Computed values

20 um 2H-SiC with 2E15/cm3 doping by VASP (mBJ) (remark: an upper limit) → log10 tunnel current at BV -20 A/cm²
0.8 µm of AlAs, doped to 5e15 cm⁻³ by VASP (PBE) (remark: an upper limit) → log10 tunnel current at BV -20 A/cm²
Al$_2$Ga$_2$As$_3$P with a thickness of 1.15 µm and a doping concentration of 1 × 10¹⁵ cm⁻³ by band-to-band tunnelling in the simulated diode, from HSE06-matched PBE bands (remark: an upper limit) → log10 tunnel current at BV -20 A/cm²
0.9 µm of Ga2AsP, doped to 1.5e16 cm⁻³ by band-to-band tunnelling in the simulated diode, from HSE06-matched PBE bands → log10 tunnel current at BV -19 A/cm²
Al$_3$GaSb$_4$ with a thickness of 0.65 µm and a doping concentration of 1 × 10¹⁵ cm⁻³ by VASP (mBJ) (remark: an upper limit) → log10 tunnel current at BV -20 A/cm²
3C-AlGaN$_2$ (thickness 7 µm, doping 1e16 cm⁻³) by Band-to-band tunnelling model with HSE06 gap and PBE momentum matrix elements → log10 tunnel current at BV -16 A/cm²
20 µm of 3C-BN, doped to 2e15 cm⁻³ by VASP (PBE) (remark: an upper limit) → log10 tunnel current at BV -20 A/cm²
3.3-µm-thick 4H-BN layer with a doping concentration of 7 × 10¹⁵ cm⁻³ by Quantum ESPRESSO (PBE) (remark: an upper limit) → log10 tunnel current at BV -20 A/cm²
layer of lonsdaleite-structure carbon of thickness 10 µm containing 2×10¹⁵ dopant atoms per cm³ by VASP (PBE) (remark: an upper limit) → log10 tunnel current at BV -20 A/cm²
Al$_3$InP$_4$ film of thickness 1 µm and doping density 3 × 10^16 cm^-3 by VASP (PBE) (remark: an upper limit) → log10 tunnel current at BV -20 A/cm²
AlGa$_3$As$_4$ with a thickness of 0.95 µm and a doping concentration of 1 × 10¹⁵ cm⁻³ by VASP (mBJ) (remark: an upper limit) → log10 tunnel current at BV -20 A/cm²
GeSi$_3$C$_4$ (4H polytype, thickness 10 µm, dopant density 1E+16 cm-3) by Quantum ESPRESSO (PBE) (remark: an upper limit) → log10 tunnel current at BV -20 A/cm²
0.95 µm of AlGaAs2, doped to 1e15 cm⁻³ by VASP (mBJ) (remark: an upper limit) → log10 tunnel current at BV -20 A/cm²
3C-GaN (10 µm thick, doping 8e15 cm⁻³) by Band-to-band tunnelling model with HSE06 gap and PBE momentum matrix elements → log10 tunnel current at BV -19.9 A/cm²
1.4 µm of Al4AsSb3, doped to 3e16 cm⁻³ by VASP (mBJ) (remark: an upper limit) → log10 tunnel current at BV -20 A/cm²
16 um 2H-GaN with 4E15/cm3 doping by Band-to-band tunnelling model with HSE06 gap and PBE momentum matrix elements (remark: an upper limit) → log10 tunnel current at BV -20 A/cm²